DFT results

Formula	Case	Functional	Remark	Excess energy over a mechanical mixture of 0.75 perovskite BaZrO3 and 0.25 perovskite BaSnO3 [meV per formula unit]
perovskite-phase BaZrO3 with Sn occupying 2 of the Zr sites in 8 formula units	a single unstressed quasi-random cell	HSE06 on r2SCAN+rVV10 geometries	not checked against measurements	-38.8